Simulation summary

[r²SCAN] intermetallic V₆PtGa₅ (No. 71): largest local spin moment inside an integration sphere = 1.63 μ_B